First-principles data

strontium bromide (Pnma) / r2SCAN meta-GGA / calculated density 3.90 g/cm³ / energy above the lowest-energy combination of other phases -829 meV/atom / crystal binding energy relative to isolated atoms 3.91 eV atom⁻¹ [measured: SrBr2 (P4/n): cohesive energy = 263.6 kcal/mol; SrBr2 (tetragonal, P4/n): density = 4.216 g/cm³ (298 K)]